TASK predicts that interstitial H near the Si3N4/GaN(1-100) interface (2.2 Å into GaN from interface 2, bonded to 1 N in charge state +1 and to 3 Ga in charge state -1) (remark: one site in one model; its rebonding leaves an atom further out short of a bond; the same calculation in HSE06 missed its lab check) has a transition level above valence band of GaN (+1/-1) of 2.54 eV.

TASK gives interstitial O near the Al2SiO5/GaN(0001) interface (GaN(000-1) N-face/amorphous Al2SiO5, interface 2, 1.3 Å into the Al2SiO5, bonds to 2 Al + 1 Si (q = +2), to 3 Al (q = -2)) (remark: one site in one model; a metastable level in HSE06; the defect moves or rebonds away from this site; its depth differs with its charge; the same calculation in HSE06 missed its lab check) a transition level above valence band of GaN (0/-1) of 2.00 eV.

r2SCAN gives F-on-N substitution close to the Al2O3/GaN(0001) heterointerface (in the GaN, 6.2 Å away from interface 1 with Al2O3, gallium face (0001)) (remark: one site in one model; the same calculation in HSE06 missed its lab check) a transition level above valence band of GaN (+2/0) of 2.04 eV.